Computed values

compound	system	functional	remark	result
amorphous Ga2O3	O atom (bonded to 3 Ga; 3.21 Å from the defect) at an O vacancy (charge +2; the missing O was bonded to 3 Ga; nearest metals Ga at 1.4 Å, Ga at 2.0 Å, Ga at 2.3 Å, Ga at 2.7 Å and Ga at 3.3 Å)	HSE06 on r2SCAN geometries	such values missed their lab check; a learned potential made the glass	quadrupole coupling C_Q of ¹⁷O 4.98 MHz
amorphous In-Ga-Zn oxide (In:Ga:Zn = 1:1:2)	O atom (bonded to 2 In and 1 Zn; 3.43 Å from the defect) at an O vacancy holding two H (charge +2; as one H on metal and a hydroxyl; the missing O was bonded to 2 In and 2 Zn; nearest metals Zn at 1.9 Å, In at 2.2 Å, In at 2.5 Å, Zn at 2.6 Å and Ga at 3.3 Å)	HSE06 on r2SCAN geometries	such values missed their lab check; a learned potential made the glass	quadrupole coupling C_Q of ¹⁷O 4.32 MHz
amorphous In-Ga-Zn oxide (In:Ga:Zn = 4:1:1)	O atom (bonded to 1 In and 2 Ga; to 2 In and 2 Ga without the defect; 3.42 Å from the defect) at interstitial H (charge -1; as a hydroxyl; nearest metals Zn at 2.4 Å, In at 2.6 Å, In at 2.7 Å, In at 3.0 Å and In at 3.3 Å)	r2SCAN	such values missed their lab check; a learned potential made the glass; metals trap two of the electrons, and in HSE06 such forms are almost never as stable as charge +1; includes a lasting rearrangement of the glass	quadrupole coupling C_Q of ¹⁷O 3.58 MHz; field-gradient asymmetry η 0.84
InGaZnO4 (amorphous)	O atom (bonded to 1 In, 1 Ga and 1 Zn; 3.56 Å from the defect) at an O vacancy holding one H (charge -1; as H on metal; the missing O was bonded to 2 Ga and 1 Zn; nearest metals Ga at 1.4 Å, Zn at 1.9 Å, Ga at 2.3 Å, Ga at 3.0 Å and Zn at 3.4 Å)	r2SCAN	such values missed their lab check; a learned potential made the glass; it may ionize in a larger cell; metals trap two of the electrons, and in HSE06 such forms are almost never as stable as charge +1	quadrupole coupling C_Q of ¹⁷O 5.30 MHz; field-gradient asymmetry η 0.09
amorphous Ga-Zn oxide (Ga:Zn = 1:1)	O atom (bonded to 1 Ga and 2 Zn at 1.79 to 1.99 Å), defect-free, quenched sample 3	r2SCAN with semicore states	such values missed their lab check; a learned potential made the glass	quadrupole coupling C_Q of ¹⁷O 3.64 MHz
amorphous 2:1:1 indium-gallium-zinc oxide	O atom (bonded to 3 In; 3.44 Å from the defect) at an O vacancy (charge +2; the missing O was bonded to 2 In and 1 Ga; nearest metals In at 2.0 Å, In at 2.3 Å, Ga at 2.5 Å, In at 3.1 Å and In at 3.4 Å)	LAK on r2SCAN geometries	such values missed their lab check; a learned potential made the glass; includes a lasting rearrangement of the glass	quadrupole coupling C_Q of ¹⁷O 4.39 MHz
amorphous In-Zn oxide (In:Zn = 1:5)	O atom (bonded to 4 Zn at 1.99 to 2.06 Å), defect-free, quenched sample 6	r2SCAN with semicore states	such values missed their lab check; a learned potential made the glass	quadrupole coupling C_Q of ¹⁷O -3.23 MHz
amorphous 1:2:1 indium-gallium-zinc oxide	O atom (bonded to 3 Ga and 1 Zn at 1.94 to 2.06 Å), sample 8, generated by quenching, no defect introduced	r2SCAN with semicore states	such values missed their lab check; a learned potential made the glass	quadrupole coupling C_Q of ¹⁷O 2.95 MHz
amorphous In2O3	O atom (bonded to 4 In; 2.82 Å from the defect) at interstitial H (charge -1; as a hydroxyl; nearest metals In at 2.5 Å, In at 2.7 Å, In at 2.8 Å, In at 2.9 Å and In at 2.9 Å)	HSE06 on r2SCAN geometries	such values missed their lab check; a learned potential made the glass; it may ionize in a larger cell; metals trap two of the electrons, and in HSE06 such forms are almost never as stable as charge +1; includes a lasting rearrangement of the glass	quadrupole coupling C_Q of ¹⁷O -1.89 MHz
a-Ga-Zn-O (cation ratio Ga:Zn = 2:1)	O atom (bonded to 2 Ga and 1 Zn; 2.99 Å from the defect) at an O vacancy (charge 0; the missing O was bonded to 3 Ga; nearest metals Ga at 1.5 Å, Ga at 1.9 Å, Ga at 2.2 Å, Ga at 3.1 Å and Zn at 3.4 Å)	r2SCAN	such values missed their lab check; a learned potential made the glass; includes a lasting rearrangement of the glass	quadrupole coupling C_Q of ¹⁷O 5.85 MHz; field-gradient asymmetry η 0.42
a-In-Ga-O (cation ratio In:Ga = 2:1)	O atom (bonded to 3 In and 1 Ga; 2.47 Å from the defect) at an O vacancy with one H 2.6 Å away (charge -1; as H on metal; the missing O was bonded to 2 In and 1 Ga; the metals nearest to the vacant site are In at 1.4 Å, In at 1.9 Å, Ga at 2.2 Å, In at 3.4 Å and In at 3.4 Å)	LAK on r2SCAN geometries	such values missed their lab check; a learned potential made the glass; metals trap two of the electrons, and in HSE06 such forms are almost never as stable as charge +1; the sign means little, as η is near 1	quadrupole coupling C_Q of ¹⁷O 1.49 MHz
amorphous In-Zn oxide (In:Zn = 2:1)	O atom (bonded to 3 In at 2.04 to 2.17 Å), defect-free, quenched sample 4	LAK on r2SCAN geometries	such values missed their lab check; a learned potential made the glass	quadrupole coupling C_Q of ¹⁷O 3.75 MHz